First-principles data

HSE06 hybrid DFT run on monoclinic ZrO2 in P2_1/c, Se-for-O substitution, charge +3, spin 1/2, on the O site with 3 Zr at a mean 2.09 Å, about C1 symmetry, nucleus: Zr with 6 O at 2.03 to 2.33 Å and 1 Se at 2.98 Å, 2.98 Å from the atom with the most spin (remark: this charge is never the stable one; the isotropic part lacks core polarization) finished: ⁹¹Zr anisotropic hyperfine coupling constant b (A∥ = a + 2b) = -5.25 MHz